DFT results

ZB InP, Sc-on-In substitution (ScIn), neutral
functional: HSE06 (partly with r2SCAN force constants) + T-matrix
remark: not checked against measurements
lowest-lying phonon scattering resonance frequency, phase-shift derived, sharp or broad: 3.0 THz

zinc-blende GaAs [F-43m], P interstitial (P<sub>i</sub>), charge +1
functional: r2SCAN + T-matrix
remark: not checked against measurements; the defect's scattering is probably a little low; a charged defect's resonance can depend on the cell's size
lowest-lying phonon scattering resonance frequency, phase-shift derived, sharp or broad: 1.4 THz